Simulation summary

Compound	Space group	System	Method	Remark	Result	lab value
sphalerite-type CdSe	-	-	DFT (PBEsol)	-	ρ<sub>calc</sub> 5.614 g/cm³; ⟨d<sub>NN</sub>⟩ 2.639 Å; unit-cell edge length a 6.095 Å; Cd-site bond length averaged over the 4 nearest neighbours 2.639 Å	density 5.66 g/cm³ (zinc blende), a = 6.052 Å (zincblende, 300 K)
MoSeTe	P-6m2	(0001) plane strained biaxially by +2.25%, remaining dimensions unchanged	DFT (r2SCAN)	-	hole effective mass (harmonic mean over directions) 0.861 mₑ	-
LaCo<sub>3</sub>B<sub>4</sub>O<sub>12</sub>	R32	-	DFT-LDA	doubtful	hole effective mass (harmonic mean over directions) 2.126 mₑ	-
PdAuSn<sub>8</sub>	C222	(001) plane strained biaxially by +1.5%, remaining dimensions unchanged	PET-OMat-S (machine-learned potential)	-	elastic strain energy 3.787 meV atom⁻¹; mean in-plane stress σ<sub>∥</sub> (positive = tensile) 1.531 GPa	-
Ga<sub>4</sub>PAsSb<sub>2</sub>	Pm	-	DFT (r2SCAN)	-	calculated minimum vertical band gap 0.556 eV	-
Ga3AlB2N6	Cm	-	DFT-LDA	-	heat of formation -0.79 eV per atom	-
ordered Ge<sub>0.75</sub>Si<sub>0.25</sub>	C2/m	-1.6% equibiaxial strain in (100)	GFN1-xTB (tight binding)	-	elastic strain energy 5.853 meV atom⁻¹; mean in-plane stress σ<sub>∥</sub> (positive = tensile) -2.500 GPa	-
ZnSiO<sub>3</sub>	C2/m	uniaxial [010] strain of -0.75%	rigid-ion Morse (force field)	doubtful: it relaxed to a cell whose proportions differ from the given one's by over 8%	elastic strain energy 0.331 meV atom⁻¹; applied uniaxial stress (σ > 0 for tension) -1.429 GPa	-